DFT results

compound	space group	method	remark	energy of mixing from V4Cr3Ru and Mn4Cr3Ru in the Pmmm structure [meV/atom]
Mn2V2Cr3Ru	Pmmm	DFT-r2SCAN	doubtful: the cell and its end members may not have kept one structure	-27.18